Within r2SCAN, ZnSiAsP (space group I2<sub>1</sub>2<sub>1</sub>2<sub>1</sub>, orthorhombic) is found to have a formation energy of -0.33 eV per atom. Within r2SCAN+rVV10, CsMo<sub>2</sub>O<sub>6</sub> (space group R3m, rhombohedral) (NSP calculation) is found to have a formation energy of -2.21 eV per atom. Within r2SCAN, RhGa<sub>5</sub> (space group I4/mcm, tetragonal) is found to have a formation energy of -0.32 eV per atom. Cs<sub>4</sub>CdBi<sub>2</sub> (space group R-3m, rhombohedral) was studied in r2SCAN, where its formation energy equals -0.53 eV per atom. Within revTPSS, WFe5Al2 (space group R-3m) is found to have a formation energy of -0.20 eV per atom. Within HSE06, ordered Mg<sub>0.5</sub>Zn<sub>0.5</sub>O (space group P-4m2, tetragonal) is found to have a formation energy of -2.11 eV per atom. Within r2SCAN+U, BiMnAuO<sub>5</sub> (space group Pbam, orthorhombic) is found to have a formation energy of -1.22 eV per atom. Zn<sub>2</sub>PdV<sub>2</sub>O<sub>8</sub> (space group P-1, triclinic) was studied in r2SCAN, where its formation energy equals -1.98 eV per atom. Within r2SCAN, pyrite-type manganese diselenide is found to have a formation energy of -0.63 eV per atom. Experiment gives it a formation enthalpy of -180.5 kJ/mol (298 K). ordered Hf<sub>0.25</sub>Ti<sub>0.75</sub>P (space group P3m1, trigonal) was studied in r2SCAN, where its formation energy equals -1.34 eV per atom. Within r2SCAN, K<sub>2</sub>RuSn<sub>4</sub> (space group I4/mcm, tetragonal) is found to have a formation energy of -0.21 eV per atom. Ge2Sb2TeSe2S2 (space group P-3m1) was studied in HSE06+D3, where its formation energy equals -0.18 eV per atom. Within PBEsol, BaAg<sub>9</sub> (space group C2/m, monoclinic) is found to have a formation energy of -0.01 eV per atom. Within r2SCAN, Mg<sub>2</sub>HfIr<sub>2</sub>Ag (space group P4/mmm, tetragonal) is found to have a formation energy of -0.65 eV per atom. ordered Sc<sub>0.2</sub>Al<sub>0.8</sub>N (space group R3m, rhombohedral) was studied in HSE06, where its formation energy equals -1.46 eV per atom. AgGa2AsP4 (space group I-42m) was studied in HSE06+D3, where its formation energy equals -0.12 eV per atom. Within r2SCAN+rVV10, CuRhTe (space group Pnma) is found to have a formation energy of -0.04 eV per atom. Within r2SCAN, CuBe<sub>2</sub>AlSe<sub>4</sub> (space group I-4, tetragonal) is found to have a formation energy of -0.83 eV per atom. BaMgSi (space group P4/nmm, tetragonal) was studied in rev-vdW-DF2, where its formation energy equals -0.44 eV per atom. MgCuSn (space group F-43m) was studied in r2SCAN, where its formation energy equals -0.19 eV per atom. Cu<sub>2</sub>BeSnTe<sub>4</sub> (space group I-4, tetragonal) was studied in HSE06+D3, where its formation energy equals -0.24 eV per atom. PdCu<sub>2</sub>Te (space group I4/mmm, tetragonal) was studied in r2SCAN, where its formation energy equals -0.07 eV per atom. AgPt3O6 (space group Cmmm) was studied in r2SCAN, where its formation energy equals -0.58 eV per atom. ordered Ga<sub>0.25</sub>Al<sub>0.75</sub>N (space group Pmn2<sub>1</sub>, orthorhombic) was studied in HSE06, where its formation energy equals -1.27 eV per atom.